Computed values

When the Co2NiAl5(100) surface [I4mm, tetragonal] (7.9 Å thick layer) is calculated with PBEsol, the surface energy σ is 1.65 J m⁻². When the KMnF3(001) surface [P2_1/m, monoclinic] (8.8 Å thick layer) is calculated with PET-OMat-S (machine-learned potential) (remark: not the ground state), the surface energy σ is 0.45 J m⁻². When the YScIrNi(110) surface [F-43m, cubic] (11.6 Å thick layer) is calculated with HISS (remark: doubtful: it includes the strain energy of another functional's geometry), the surface energy σ is 1.38 J m⁻². We ran r²SCAN+rVV10 on the (100) surface of Ni5O8 [C2/m] (13.5 Å film) (remark: not the ground state) and found that its surface energy σ is 0.96 J m⁻². We ran LDA on the Hf3TaRh2(110) surface [P4/mmm, tetragonal] (9.2 Å thick layer) (remark: doubtful: it includes the strain energy of another functional's geometry) and found that its surface energy σ is 2.12 J m⁻². We ran rev-vdW-DF2 on the Rh3Pt(0001) surface [P6_3/mmc, hexagonal] (6.6 Å thick layer) (remark: doubtful: it includes the strain energy of another functional's geometry) and found that its surface energy σ is 2.19 J m⁻². We ran PET-OMat-S (machine-learned potential) on the La6RhSn2(10-10) surface [P-62m, hexagonal] (22.0 Å thick layer) and found that its surface energy σ is 0.69 J m⁻². We ran WC on the Ru2NiAl3(110) surface [P4/mmm, tetragonal] (8.4 Å thick layer) (remark: doubtful: it includes the strain energy of another functional's geometry) and found that its surface energy σ is 2.41 J m⁻². We ran LDA on the TiRhCoSn(110) surface [F-43m, cubic] (6.5 Å thick layer) (remark: not the ground state; doubtful: it includes the strain energy of another functional's geometry) and found that its surface energy σ is 1.74 J m⁻². We ran r2SCAN on the YbTl3(111) surface [Pm-3m, cubic] (8.2 Å thick layer) and found that its surface energy σ is 0.51 J m⁻². When the KHBr2(100) surface [I4/mcm, tetragonal] (3.6 Å thick layer) is calculated with LDA (remark: doubtful: it includes the strain energy of another functional's geometry), the surface energy σ is 0.17 J m⁻². When the Cu2SiO3(110) surface [Cmc2_1, orthorhombic] (14.0 Å thick layer) is calculated with PBEsol, the surface energy σ is 0.59 J m⁻². When the Nb5Mo4(100) surface [I4/mmm, tetragonal] (14.4 Å thick layer) is calculated with HSE06 (remark: doubtful: it includes the strain energy of another functional's geometry), the surface energy σ is 3.55 J m⁻². When the TaPt(110) surface [P4/mmm, tetragonal] (5.9 Å thick layer) is calculated with BEEF-vdW (remark: doubtful: it includes the strain energy of another functional's geometry), the surface energy σ is 2.49 J m⁻². We ran PBEsol on the Sc2PdAg(110) surface [Fm-3m, cubic] (7.0 Å thick layer) and found that its surface energy σ is 1.28 J m⁻². When the (11-20) surface of NiSnSb2 [P3m1] (4.1 Å film) is calculated with BLYP, the surface energy σ is 0.26 J m⁻². When the MgRh2Si(001) surface [Cmcm, orthorhombic] (14.0 Å thick layer) is calculated with HISS (remark: doubtful: it includes the strain energy of another functional's geometry), the surface energy σ is 1.93 J m⁻². When the (110) surface of NaCaP [F-43m] (19.0 Å film) is calculated with r2SCAN, the surface energy σ is 0.67 J m⁻². We ran PBEsol on the HfCrFeAl(110) surface [F-43m, cubic] (4.3 Å thick layer) and found that its surface energy σ is 2.25 J m⁻². We ran PBEsol on the (100) surface of Rh5Pt2 [I4/mmm] (4.0 Å film) and found that its surface energy σ is 2.70 J m⁻². We ran PET-OMat-S (machine-learned potential) on the SrNi2Ge(11-20) surface [R-3m, rhombohedral] (8.2 Å thick layer) and found that its surface energy σ is 1.07 J m⁻². When the UOs2(10-10) surface [P6_3/mmc, hexagonal] (14.0 Å thick layer) is calculated with r2SCAN, the surface energy σ is 2.65 J m⁻². We ran SevenNet-l3i5 (machine-learned potential) on the MgZn4O5(010) surface [Immm, orthorhombic] (8.5 Å thick layer) and found that its surface energy σ is 0.60 J m⁻². When the LiVSi2O6(001) surface [C2/c, monoclinic] (4.9 Å thick layer) is calculated with HSE06 (remark: doubtful: it includes the strain energy of another functional's geometry), the surface energy σ is 1.47 J m⁻². When the Y2Ni2Te(11-20) surface [P-6m2, hexagonal] (6.0 Å thick layer) is calculated with LDA (remark: doubtful: it includes the strain energy of another functional's geometry), the surface energy σ is 1.37 J m⁻². We ran vdW-DF-C09 on the CoPt2Cu(100) surface [I4/mmm, tetragonal] (7.6 Å thick layer) (remark: doubtful: it includes the strain energy of another functional's geometry) and found that its surface energy σ is 2.76 J m⁻². We ran r2SCAN on the YSc2InN4(110) surface [Imma, orthorhombic] (11.5 Å thick layer) and found that its surface energy σ is 1.12 J m⁻². When the TaB(100) surface [Cmcm, orthorhombic] (9.8 Å thick layer) is calculated with PBEsol, the surface energy σ is 4.48 J m⁻². When the Mg2Zn2Al(100) surface [P4/mbm, tetragonal] (9.9 Å thick layer) is calculated with PBEsol, the surface energy σ is 1.06 J m⁻². We ran PBEsol on the Mg5Y(101) surface [P4/mmm, tetragonal] (6.7 Å thick layer) and found that its surface energy σ is 0.92 J m⁻². When the GaGe2Bi(110) surface [I-42d, tetragonal] (10.6 Å thick layer) is calculated with WC (remark: doubtful: it includes the strain energy of another functional's geometry), the surface energy σ is 0.65 J m⁻². We ran PBEsol on the Y5RuCu4(101) surface [P4/mmm, tetragonal] (10.0 Å thick layer) and found that its surface energy σ is 1.57 J m⁻².